Simulation summary

| compound | space group | system | functional | remark | surface energy [J/m²] |
|---|---|---|---|---|---|
| Mo1 Si1 Zr1 | Pnma | (100) surface, d_slab = 6.9 Å | PET-OMat-S (machine-learned potential) | - | 2.62 |
| Pd4Au3Al | I4/mmm | (100) surface, 4.1 Å film | r2SCAN | - | 1.37 |
| Ca4 In1 Zn3 | I4/mmm | (100) surface, d_slab = 7.8 Å | N12 | doubtful: it includes the strain energy of another functional's geometry | 0.79 |
| Fe1 Sb1 Se1 | P2_1/c | (010) surface, d_slab = 12.1 Å | PET-OMat-S (machine-learned potential) | - | 0.76 |
| Ti6CSb2 | Fm-3m | (111) surface, 19.1 Å film | HSE12s | doubtful: it includes the strain energy of another functional's geometry | 1.42 |
| Heusler VRu2Ga | - | (110) surface, d_slab = 6.3 Å | HSE06 | doubtful: it includes the strain energy of another functional's geometry | 2.93 |
| Co2 Mg1 Zr3 | P4/mmm | (110) surface, d_slab = 8.6 Å | r2SCAN | doubtful: it includes the strain energy of another functional's geometry | 1.51 |
| Cu2 In1 Lu2 | P4/mbm | (100) surface, d_slab = 7.2 Å | r2SCAN | - | 1.49 |
| Co1 Ti2 | I4/mmm | (001) surface, d_slab = 9.5 Å | BLYP | doubtful: it includes the strain energy of another functional's geometry | 1.85 |
| Hf3 Mg3 Zr1 | P6_3/m | (0001) surface, d_slab = 12.3 Å | HSE06 | doubtful: it includes the strain energy of another functional's geometry | 1.38 |
| La8 Zn1 | I4/mmm | (110) surface, d_slab = 15.1 Å | PBEsol | - | 0.82 |
| Hf2CSe | R3m | (11-20) surface, 8.4 Å film | HSE06 | doubtful: it includes the strain energy of another functional's geometry | 2.19 |
| TiRuSi | Pnma | (010) surface, 5.9 Å film | r2SCAN+D3(BJ)+SOC | doubtful: it includes the strain energy of another functional's geometry | 2.97 |
| Cd1 Hg1 S1 Se1 | Pmn2_1 | (100) surface, d_slab = 4.2 Å | HISS | doubtful: it includes the strain energy of another functional's geometry | 0.21 |
| Cu5 Ge1 | C2/m | (100) surface, d_slab = 7.6 Å | LDA | doubtful: it includes the strain energy of another functional's geometry | 1.66 |
| Mg4 Zn5 Zr1 | P4/mmm | (110) surface, d_slab = 9.1 Å | HSE06 | doubtful: it includes the strain energy of another functional's geometry | 0.92 |
| Al1 Sc2 Y1 | P4mm | (110) surface, d_slab = 11.7 Å | PET-OMat-S (machine-learned potential) | - | 0.98 |
| C4 Mo1 Ti2 V1 | R3m | (11-20) surface, d_slab = 4.5 Å | PBEsol | - | 3.53 |
| Ta8Pt | Fmmm | (001) surface, 20.5 Å film | HSE03 | doubtful: it includes the strain energy of another functional's geometry | 2.99 |
| B-tantalum pentoxide | - | (001) surface, d_slab = 10.7 Å | SevenNet-l3i5+D3(BJ) (machine-learned potential) | - | 1.70 |
| Ru1 Se1 Te1 | P2_13 | (001) surface, d_slab = 9.2 Å | PET-MAD-S 1.6 (machine-learned potential) | - | 0.97 |
| Fe3 P1 W2 | P6_3/mmc | (10-10) surface, d_slab = 12.3 Å | SevenNet-0 (machine-learned potential) | - | 2.55 |
| copper germanide (Cu3Ge) | P6_3/mmc | (10-11) surface, d_slab = 12.2 Å | PBEsol | - | 1.43 |
| Cr3 Ru1 | P4/mmm | (110) surface, d_slab = 4.0 Å | SevenNet-l3i5 (machine-learned potential) | - | 2.45 |
| Li1 O4 Rb1 W1 | I-4 | (100) surface, d_slab = 5.8 Å | PBEsol | - | 0.24 |
| Ag2 Ca4 Ga1 | R-3m | (10-11) surface, d_slab = 4.4 Å | r2SCAN | - | 0.68 |
| C1 Sn1 Y2 | P6_3/mmc | (11-20) surface, d_slab = 3.6 Å | LDA | doubtful: it includes the strain energy of another functional's geometry | 1.12 |
| Fe1 Ru1 Sn1 Zr1 | F-43m | (110) surface, d_slab = 4.4 Å | r2SCAN+rVV10 | doubtful: it includes the strain energy of another functional's geometry | 1.84 |
| C1 Hf2 N1 | I4_1/amd | (101) surface, d_slab = 8.1 Å | PET-OMat-S (machine-learned potential) | - | 2.02 |
| Ru2PtCuAl2 | P4/mmm | (110) surface, 6.4 Å film | r2SCAN | - | 1.99 |
| Cu1 Mo1 Pt2 | P4/mmm | (110) surface, d_slab = 7.8 Å | PBEsol | - | 2.65 |
| C6 Mo1 Ti5 | C2/m | (010) surface, d_slab = 4.6 Å | PET-OMat-S (machine-learned potential) | - | 3.34 |